First-principles data

A substitutional Mo impurity at the Sn site (Mo_{Sn}) in CdSnP2 chalcopyrite (1 out of 8) was studied in LDA (remark: doubtful: the moment doesn't fit the electron count, so bands are partly filled on this k-mesh), where its total spin magnetic moment of the cell equals 1.109 Bohr magnetons and its maximum local spin moment equals 0.609 Bohr magnetons. Within MS1, a substitutional Ag impurity at the Mo site (Ag_{Mo}) in wolframite-type MgMoO4 (#13) (Ag doping level: 12.5%) is found to have a total spin magnetic moment of the cell of 1 Bohr magnetons and a maximum local spin moment of 0.406 Bohr magnetons.